DFT results

Compound  Space group  Case  Method  Remark  Result
YIrSi3  I4mm  r2SCAN structure  HSE06 + Boltzmann transport with a constant relaxation time  the same calculation in r2SCAN missed its lab check on Hall coefficients for a constant mean free path  ordinary R_H (B ∥ a, B → 0, 295 K) 0.399 ×10⁻¹⁰ m³/C; low-field ordinary Hall coefficient R_H at 295 K for B ∥ c 1.66 ×10⁻¹⁰ m³/C; direction-averaged ordinary low-field Hall coefficient R_H at 295 K (negative for electrons) 0.818 ×10⁻¹⁰ m³/C
LuAg2  I4/mmm  -  PBEsol + Boltzmann transport with electron-phonon scattering  the same calculation in r2SCAN missed its lab check on Hall coefficients for a constant mean free path  ordinary R_H (B ∥ a, B → 0, 295 K) -3.13 ×10⁻¹⁰ m³/C; low-field ordinary Hall coefficient R_H at 295 K for B ∥ c 1.05 ×10⁻¹⁰ m³/C; direction-averaged ordinary low-field Hall coefficient R_H at 295 K (negative for electrons) -1.74 ×10⁻¹⁰ m³/C; μ_Hall (295 K, e-ph scattering only, from direction-averaged quantities) 24 cm² V⁻¹ s⁻¹
YB12 (yttrium dodecaboride)  Fm-3m  r2SCAN structure  HSE06 + Boltzmann transport with a constant mean free path  the same calculation in r2SCAN missed its lab check  normal Hall coefficient at 295 K (low field, negative for n-type conduction) -4.75 ×10⁻¹⁰ m³/C
Ca5Ir  Pnma  r2SCAN structure, axes c < a < b  LAK + Boltzmann transport with a constant relaxation time  the same calculation in r2SCAN missed its lab check on Hall coefficients for a constant mean free path  ordinary R_H (B ∥ a, B → 0, 295 K) -13.3 ×10⁻¹⁰ m³/C; low-field Hall coefficient R_0 for H ∥ b at T = 295 K -4.45 ×10⁻¹⁰ m³/C; low-field ordinary Hall coefficient R_H at 295 K for B ∥ c -8.19 ×10⁻¹⁰ m³/C; direction-averaged ordinary low-field Hall coefficient R_H at 295 K (negative for electrons) -8.64 ×10⁻¹⁰ m³/C
CrB-type strontium monosilicide  -  axes c < a < b  PBEsol + Boltzmann transport with electron-phonon scattering  the same calculation in r2SCAN missed its lab check on Hall coefficients for a constant mean free path; so anisotropic that a polycrystal's value can lie far from the mean; the functionals disagree on the Hall coefficient's sign  ordinary R_H (B ∥ a, B → 0, 295 K) -14.2 ×10⁻¹⁰ m³/C; low-field Hall coefficient R_0 for H ∥ b at T = 295 K 10.2 ×10⁻¹⁰ m³/C; low-field ordinary Hall coefficient R_H at 295 K for B ∥ c 2.46 ×10⁻¹⁰ m³/C; direction-averaged ordinary low-field Hall coefficient R_H at 295 K (negative for electrons) -0.516 ×10⁻¹⁰ m³/C
YCoGe2  Cmcm  r2SCAN structure, axes c < a < b  r2SCAN with spin–orbit coupling + Boltzmann transport with a constant mean free path  the same calculation in r2SCAN missed its lab check; so anisotropic that a polycrystal's value can lie far from the mean  ordinary R_H (B ∥ a, B → 0, 295 K) 2.95 ×10⁻¹⁰ m³/C; low-field Hall coefficient R_0 for H ∥ b at T = 295 K 0.458 ×10⁻¹⁰ m³/C; low-field ordinary Hall coefficient R_H at 295 K for B ∥ c 1.51 ×10⁻¹⁰ m³/C; direction-averaged ordinary low-field Hall coefficient R_H at 295 K (negative for electrons) 1.64 ×10⁻¹⁰ m³/C
B33 ZrAl  -  r2SCAN structure, axes a < c < b  r2SCAN with spin–orbit coupling + Boltzmann transport with a constant relaxation time  the same calculation in r2SCAN missed its lab check on Hall coefficients for a constant mean free path; so anisotropic that a polycrystal's value can lie far from the mean  ordinary R_H (B ∥ a, B → 0, 295 K) 11.6 ×10⁻¹⁰ m³/C; low-field Hall coefficient R_0 for H ∥ b at T = 295 K 0.543 ×10⁻¹⁰ m³/C; low-field ordinary Hall coefficient R_H at 295 K for B ∥ c 0.736 ×10⁻¹⁰ m³/C; direction-averaged ordinary low-field Hall coefficient R_H at 295 K (negative for electrons) 4.29 ×10⁻¹⁰ m³/C
Chevrel-phase YMo6Se8  -  r2SCAN structure  r2SCAN with spin–orbit coupling + Boltzmann transport with a constant mean free path  the same calculation in r2SCAN missed its lab check; the mean Hall coefficient's sign depends on the scattering that is assumed; so anisotropic that a polycrystal's value can lie far from the mean  ordinary R_H (B ∥ a, B → 0, 295 K) 9.54 ×10⁻¹⁰ m³/C; low-field ordinary Hall coefficient R_H at 295 K for B ∥ c -18.0 ×10⁻¹⁰ m³/C; direction-averaged ordinary low-field Hall coefficient R_H at 295 K (negative for electrons) 0.374 ×10⁻¹⁰ m³/C
Ru2B3  P63/mmc  r2SCAN structure  HSE06 + Boltzmann transport with a constant mean free path  the same calculation in r2SCAN missed its lab check; a component's sign depends on the scattering that is assumed  ordinary R_H (B ∥ a, B → 0, 295 K) 3.77 ×10⁻¹⁰ m³/C; low-field ordinary Hall coefficient R_H at 295 K for B ∥ c -1.09 ×10⁻¹⁰ m³/C; direction-averaged ordinary low-field Hall coefficient R_H at 295 K (negative for electrons) 2.15 ×10⁻¹⁰ m³/C
NaCu4Sb2  R-3m  r2SCAN structure  PBEsol + Boltzmann transport with a constant relaxation time  the same calculation in r2SCAN missed its lab check on Hall coefficients for a constant mean free path; the mean Hall coefficient's sign depends on the scattering that is assumed; so anisotropic that a polycrystal's value can lie far from the mean; numerically unsure, as it hardly conducts in one direction  ordinary R_H (B ∥ a, B → 0, 295 K) -4.71 ×10⁻¹⁰ m³/C; low-field ordinary Hall coefficient R_H at 295 K for B ∥ c 3.44 ×10⁻¹⁰ m³/C; direction-averaged ordinary low-field Hall coefficient R_H at 295 K (negative for electrons) -1.99 ×10⁻¹⁰ m³/C
skutterudite LaOs4Sb12  -  r2SCAN structure  r2SCAN with spin–orbit coupling + Boltzmann transport with a constant mean free path  the same calculation in r2SCAN missed its lab check  normal Hall coefficient at 295 K (low field, negative for n-type conduction) 21.5 ×10⁻¹⁰ m³/C
LaNiIn4  Cmcm  r2SCAN structure, axes a < c < b  r2SCAN with spin–orbit coupling + Boltzmann transport with a constant relaxation time  the same calculation in r2SCAN missed its lab check on Hall coefficients for a constant mean free path; a component's sign depends on the scattering that is assumed  ordinary R_H (B ∥ a, B → 0, 295 K) 0.790 ×10⁻¹⁰ m³/C; low-field Hall coefficient R_0 for H ∥ b at T = 295 K 2.47 ×10⁻¹⁰ m³/C; low-field ordinary Hall coefficient R_H at 295 K for B ∥ c 2.17 ×10⁻¹⁰ m³/C; direction-averaged ordinary low-field Hall coefficient R_H at 295 K (negative for electrons) 1.81 ×10⁻¹⁰ m³/C
Rb3Au7  Cmmm  r2SCAN structure, axes a < c < b  PBEsol + Boltzmann transport with a constant mean free path  the same calculation in r2SCAN missed its lab check; a component's sign depends on the scattering that is assumed; so anisotropic that a polycrystal's value can lie far from the mean  ordinary R_H (B ∥ a, B → 0, 295 K) 2.41 ×10⁻¹⁰ m³/C; low-field Hall coefficient R_0 for H ∥ b at T = 295 K -3.69 ×10⁻¹⁰ m³/C; low-field ordinary Hall coefficient R_H at 295 K for B ∥ c 4.14 ×10⁻¹⁰ m³/C; direction-averaged ordinary low-field Hall coefficient R_H at 295 K (negative for electrons) 0.952 ×10⁻¹⁰ m³/C
LiPd2Sn  Fm-3m  r2SCAN structure  r2SCAN with spin–orbit coupling + Boltzmann transport with a constant relaxation time  the same calculation in r2SCAN missed its lab check on Hall coefficients for a constant mean free path; the lattice has imaginary phonons at 295 K in one or more functionals  normal Hall coefficient at 295 K (low field, negative for n-type conduction) 0.240 ×10⁻¹⁰ m³/C
BaIrP  P2_13  r2SCAN structure  PBEsol + Boltzmann transport with a constant relaxation time  the same calculation in r2SCAN missed its lab check on Hall coefficients for a constant mean free path  normal Hall coefficient at 295 K (low field, negative for n-type conduction) 12.9 ×10⁻¹⁰ m³/C
SrPd2P2  I4/mmm  r2SCAN structure  r2SCAN with spin–orbit coupling + Boltzmann transport with a constant mean free path  the same calculation in r2SCAN missed its lab check; the mean Hall coefficient's sign depends on the scattering that is assumed  ordinary R_H (B ∥ a, B → 0, 295 K) 0.196 ×10⁻¹⁰ m³/C; low-field ordinary Hall coefficient R_H at 295 K for B ∥ c 0.204 ×10⁻¹⁰ m³/C; direction-averaged ordinary low-field Hall coefficient R_H at 295 K (negative for electrons) 0.198 ×10⁻¹⁰ m³/C